DFT results

Within PET-OMat-S (machine-learned potential), Cu2O2Sr (space group No. 141) (under biaxial strain of +3% in the (001) plane) is found to have a volume of 15.6 Å³ per atom. O3PbZr (space group No. 99) (under biaxial strain of -2% in the (001) plane) was studied in PBEsol, where its strain normal to the (001) plane equals 2.717 %. Within PBEsol+D3(BJ), InTe (space group P63/mmc) (-2.4% biaxial strain in the (0001) plane) is found to have a lowest optical phonon at the zone centre (negative if imaginary) of 25.13 cm⁻¹. HfO4Sn (space group No. 115) was studied in PBE, where its density equals 8.564 g/cm³, its mean distance to the nearest neighbour equals 2.047 Å, its lattice constant a equals 3.593 Å, its lattice constant c equals 5.424 Å and its mean distance from the Sn site to its 4 nearest neighbours equals 2.056 Å.